Calculated properties

Formula	Space group	Case	Functional	Remark	Result	experiment
NiCuPTe2	Cmc21	-	MACE-MPA-0 (machine-learned potential)	without LO-TO splitting	highest optical phonon frequency at Γ 278 1/cm	-
LaY3Ag2	No. 123	+3.6% uniaxial strain along [110]	HSE06 hybrid DFT	-	density of states within about 0.2 eV of the Fermi energy 0.915 states/eV per atom; E_strain 6.488 meV/atom; uniaxial tensile stress (negative in compression) 2.171 GPa	-
ZrNb3CrN5	No. 44	-	r2SCAN meta-GGA	-	total magnetic moment per atom 0.21 μB/atom	-
Ti6Co5Ir	No. 71	-1% uniaxial strain along [010]	DFT (PBEsol)	-	lattice parameter a 4.222 Å; lattice constant b 5.876 Å; length of lattice vector c 12.65 Å; calculated density 8.193 g/cm³; mean distance to the closest neighbouring atom 2.546 Å; minimum first-shell distance around Ir 2.598 Å	-
Mn4VFeTi2N2	No. 139	-	r2SCAN meta-GGA	doubtful	calculated VBM–CBM gap 0.00 eV	-
KZnCoH6	No. 149	at 20 GPa	DFT (PBEsol)	-	calculated density 4.384 g/cm³; mean distance to the closest neighbouring atom 1.639 Å; minimum first-shell distance around K 2.348 Å; longest K bond length in the first coordination shell 2.348 Å; volume change -31.89 %	-
C5H8NO3PS	No. 14	at 4.5 GPa	r²SCAN+D3(BJ)	-	lattice parameter a 7.246 Å; lattice constant b 10.26 Å; length of lattice vector c 8.770 Å; calculated density 1.969 g/cm³; mean distance to the closest neighbouring atom 1.153 Å; minimum first-shell distance around O 1.013 Å	-
Rh4CuZnGa2	No. 107	-	r2SCAN meta-GGA	-	enthalpy of formation -0.52 eV per atom	-
V2CSb	No. 194	+1.5% biaxial strain in the (0001) plane	PET-MAD-S 1.6 (machine-learned potential)	-	E_strain 5.537 meV/atom; mean in-plane stress (negative in compression) 4.411 GPa	-
Sc4In3N7	No. 139	+1% biaxial strain in the (001) plane	r2SCAN meta-GGA	-	lattice parameter a 3.268 Å; length of lattice vector c 31.88 Å; calculated density 6.072 g/cm³; mean distance to the closest neighbouring atom 2.240 Å; minimum first-shell distance around Sc 2.197 Å; longest Sc bond length in the first coordination shell 2.311 Å	-
Ba3Ag3Cd2InGe6	No. 22	-	DFT (PBEsol)	-	volume per atom 23.2 Å3/atom	-
Ca2ZnNSb	No. 11	+1% biaxial strain in the (100) plane	DFT-LDA	-	calculated VBM–CBM gap 0.24 eV	-
Ba5Mg	P-62m	-	PET-OMat-S (machine-learned potential)	without LO-TO splitting	highest optical phonon frequency at Γ 86 1/cm	-
Sc2CoIn8	No. 123	-	DFT (PBEsol)	-	density of states within about 0.4 eV of the Fermi energy 0.444 states/eV per atom; G_Hill 32.75 GPa; VRH Young's modulus 85.64 GPa; C11 127.9 GPa; C12 46.65 GPa; C13 48.55 GPa	-
Ag2FeGeSe4	No. 31	-	r2SCAN meta-GGA	not the ground state	enthalpy of formation -0.27 eV per atom	Ag2FeGeSe4 (phase not stated): formation enthalpy = -221.1 kJ/mol (298 K, second of two phase regions, EMF of galvanic cells)
In4AlN4As	No. 160	+1.2% uniaxial strain along [0001]	DFT (PBEsol)	doubtful	E_strain 0.891 meV/atom	-